Simulation summary

## orthorhombic CuGa3Al2O8 (#44), sulfur at the oxygen position (S_O) (next to 2 Al and 2 Ga), 1 out of 16
HSE06 results
substitution energy: 3.64 eV

## tetragonal WPtNi2(1 0 0) slab (#119), 5.5 Å thick
PBEsol results
density of states within about 0.2 eV of the Fermi level: 1.025 states/eV per atom

## monoclinic Sr4Ni4Sn2Si5Ge (#8)
HSE06 results
computed band gap: 0.00 eV

## orthorhombic IrIn3 (#62)
HSE06 results
density of states within about 0.4 eV of the Fermi level: 0.296 states/eV per atom

## ramsdellite TiO2, indium at the titanium position (In_Ti), 1 out of 8
WC results
remark: doubtful
net spin moment of the cell: 0.354 μB
largest spin moment on one atom: 0.076 μB

## omega-WB2
r2SCAN+D3(BJ)-ATM results
density of states within about 0.4 eV of the Fermi level: 0.251 states/eV per atom

## chalcopyrite CuInTe2, tungsten at the indium position (W_In), 10% W substitution
LDA results
computed gap between filled and empty levels: 0.000 eV

## BaCu2In (R-3m), (11-20) surface, 9.0 Å film
rev-vdW-DF2 results
density of states within about 0.2 eV of the Fermi level: 0.682 states/eV per atom